## krieselite (Al2GeO4F2), point defect N_{O}, site 4c at 0.25 0.25 0.96
DD-RSH-CAM results
transition level above valence band (0/-1): 5.29 eV
transition level below conduction band (0/-1): 3.84 eV

## BN (No. 216), (Vac_{B} + C_{N}) complex
HSE06 results
remark: C_N–v_B(-3) may not be converged; C_N–v_B can rearrange into a lower defect
transition level above valence band (-2/-3): 4.32 eV
transition level below conduction band (-2/-3): 1.47 eV

## BaAl2O(BO3)2 (No. 155), point defect H_{i}
r2SCAN with HSE06 band edges results
transition level above valence band (+1/-1): 3.88 eV
transition level below conduction band (+1/-1): 2.51 eV

## CaSc2O4 (No. 227), point defect Co_{Sc}
HSE06 results
transition level above valence band (+2/+1): 0.18 eV
transition level below conduction band (+2/+1): 5.39 eV
transition level above valence band (+1/0): 1.37 eV
transition level below conduction band (+1/0): 4.20 eV
transition level above valence band (0/-1): 2.20 eV
transition level below conduction band (0/-1): 3.38 eV

## ordered Mg0.5Cd0.5Te (No. 8), point defect Vac_{Mg}, site 2a at 0.25 0 0.75
HSE06 results
remark: further charges may be stable
transition level above valence band (+2/0): 0.50 eV
transition level below conduction band (+2/0): 1.88 eV
transition level above valence band (0/-1): 0.82 eV
transition level below conduction band (0/-1): 1.57 eV
transition level above valence band (-1/-2): 0.84 eV
transition level below conduction band (-1/-2): 1.54 eV

## BaAg2S2 (P-3m1), Sr on Ag's site
HSE06 results
transition level above valence band (+1/0): 1.95 eV
transition level below conduction band (+1/0): 0.01 eV

## MgSe2O5 (No. 60), point defect Li_{i}
r2SCAN with HSE06 band edges results
remark: further charges may be stable
transition level above valence band (+1/0): 2.86 eV
transition level below conduction band (+1/0): 1.53 eV

## C11H13ClN2O2 (No. 4), point defect Vac_{H}, site 2a at 0.18 0.02 0.57
HSE06 results
remark: further charges may be stable
transition level above valence band (0/-1): 1.67 eV
transition level below conduction band (0/-1): 2.50 eV

## SrSi7N10 (No. 7), point defect N_{Si}, site 2a at 0.65 0.38 0.28
HSE06 results
remark: further charges may be stable
transition level above valence band (+1/0): 1.33 eV
transition level below conduction band (+1/0): 3.99 eV
transition level above valence band (0/-1): 2.55 eV
transition level below conduction band (0/-1): 2.78 eV
transition level above valence band (-1/-2): 3.38 eV
transition level below conduction band (-1/-2): 1.94 eV

## LiAsF6 (No. 148), point defect H_{i}
DD-RSH-CAM results
transition level above valence band (+1/0): 9.52 eV
transition level below conduction band (+1/0): 4.03 eV
transition level above valence band (0/-1): 9.62 eV
transition level below conduction band (0/-1): 3.93 eV

## α-quartz SiO2 (No. 154), (F_{i} + Mg_{Si}) complex
HSE06 results
remark: Mg_Si–F_i(+1) can rearrange into a lower defect; the host may rearrange around Mg_Si–F_i(+1); Mg_Si–F_i(0) can rearrange into a lower defect; Mg_Si–F_i can rearrange into a lower defect
transition level above valence band (+1/0): 1.33 eV
transition level below conduction band (+1/0): 6.46 eV

## ordered Ba0.5Ca0.5Ga2O4 (No. 44), point defect Vac_{O}, site 4d at 0 0.33 0.08
DD-RSH-CAM results
remark: further charges may be stable
transition level above valence band (+2/0): 4.12 eV
transition level below conduction band (+2/0): 2.66 eV

## ordered SrSe0.25S0.75 (No. 12), point defect Li_{Sr}, site 4i at 0.37 0 0.13
r2SCAN+rVV10 with HSE06 band edges results
remark: further charges may be stable
transition level above valence band (0/-1): 0.61 eV
transition level below conduction band (0/-1): 2.66 eV

## hexagonal La2O3 (No. 164), (Vac_{O} + Al_{La}) complex
HSE06 results
transition level above valence band (-1/-2): 4.93 eV
transition level below conduction band (-1/-2): 0.38 eV

## MgSO4·H2O (No. 15), point defect Zn_{Mg}
r2SCAN with HSE06 band edges results
transition level above valence band (0/-2): 7.11 eV
transition level below conduction band (0/-2): 0.56 eV

## LaTaO4 (No. 36), point defect H_{i}
r2SCAN with HSE06 band edges results
remark: The perfect crystal gains by a distortion that a defect or a carrier set off in another calculation, so it is probably unstable at 0 K, and these numbers are for the undistorted form
transition level above valence band (+1/-1): 3.79 eV
transition level below conduction band (+1/-1): 1.12 eV

## Ba2PtZrO6 (No. 225), point defect Vac_{Zr}
HSE06 results
transition level above valence band (-3/-4): 1.00 eV
transition level below conduction band (-3/-4): 2.31 eV

## ordered ZnSnAs1.5P0.5 (No. 5), point defect Sb_{Sn}
DD-RSH-CAM results
transition level above valence band (+1/0): 1.07 eV
transition level below conduction band (+1/0): 0.00 eV

## Sb2S3 (No. 2), point defect F_{S}, site 2i at 0.06 0.09 0.38
DD-RSH-CAM results
transition level above valence band (+1/0): 1.61 eV
transition level below conduction band (+1/0): 1.12 eV
transition level above valence band (0/-1): 1.98 eV
transition level below conduction band (0/-1): 0.75 eV

## anatase (TiO2), point defect Fe_{Ti}
r2SCAN with HSE06 band edges results
remark: further charges may be stable
transition level above valence band (+1/0): 1.48 eV
transition level below conduction band (+1/0): 2.16 eV
transition level above valence band (0/-1): 1.54 eV
transition level below conduction band (0/-1): 2.10 eV
transition level above valence band (-1/-2): 3.38 eV
transition level below conduction band (-1/-2): 0.25 eV

## C4H4CaO6 (No. 15), point defect F_{O}, site 8f at 0.1 0.46 0.8
r2SCAN+rVV10 with HSE06 band edges results
transition level above valence band (+1/-1): 2.63 eV
transition level below conduction band (+1/-1): 3.68 eV

## Bi2O2(SO4) (No. 15), point defect Zr_{Bi}
HSE06 results
transition level above valence band (+1/-1): 3.38 eV
transition level below conduction band (+1/-1): 0.66 eV

## diamond-cubic Ge (Fd-3m), interstitial Cu
DD-RSH-CAM results
transition level above valence band (+1/0): 0.69 eV
transition level below conduction band (+1/0): 0.00 eV
experiment: Ge (Fd-3m): defect level above the valence band 0.23 eV (single crystal, for Cu, interstitial, deep donor, DLTS)

## Li5TaO5 (No. 12), point defect C_{O}, site 2d at 0 0.5 0.5
HSE06 results
remark: further charges may be stable
transition level above valence band (-1/-2): 3.13 eV
transition level below conduction band (-1/-2): 2.23 eV

## ordered ZnSe0.8S0.2 (No. 160), point defect Tm_{Zn}, site 3a at 0 0 0
HSE06 results
remark: 4f levels left out
transition level above valence band (+1/0): 2.43 eV
transition level below conduction band (+1/0): 0.02 eV

## NaCl-type KH, point defect Cd_{K}
HSE06 results
remark: further charges may be stable
transition level above valence band (+1/-1): 3.00 eV
transition level below conduction band (+1/-1): 1.50 eV

## C11H10O3 (No. 4), point defect F_{O}, site 2a at 0.13 0.5 0.02
DD-RSH-CAM results
transition level above valence band (+1/0): 1.07 eV
transition level below conduction band (+1/0): 2.83 eV
transition level above valence band (0/-1): 3.71 eV
transition level below conduction band (0/-1): 0.19 eV

## wurtzite AlN, point defect Ag_{Al}
DD-RSH-CAM results
transition level above valence band (-1/-2): 3.04 eV
transition level below conduction band (-1/-2): 3.43 eV

## ZnGaAsS (No. 160), point defect O_{As}
r2SCAN with HSE06 band edges results
transition level above valence band (+1/-1): 1.36 eV
transition level below conduction band (+1/-1): 0.56 eV

## Li7NbO6 (No. 146), point defect Vac_{O}, site 9b at 0.05 0.68 0.1
r2SCAN with HSE06 band edges results
remark: The perfect crystal gains by a distortion that a defect or a carrier set off in another calculation, so it is probably unstable at 0 K, and these numbers are for the undistorted form
transition level above valence band (+2/+1): 3.24 eV
transition level below conduction band (+2/+1): 2.12 eV
transition level above valence band (+1/0): 4.10 eV
transition level below conduction band (+1/0): 1.26 eV
transition level above valence band (0/-1): 4.71 eV
transition level below conduction band (0/-1): 0.65 eV

## Sb2Te2S (R-3m), interstitial H
r2SCAN+rVV10 with HSE06 band edges results
transition level above valence band (+1/0): 0.46 eV
transition level below conduction band (+1/0): 0.00 eV

## BiSnSbO6 (No. 149), point defect Nb_{Sn}
DD-RSH-CAM results
transition level above valence band (+1/0): 3.11 eV
transition level below conduction band (+1/0): 1.10 eV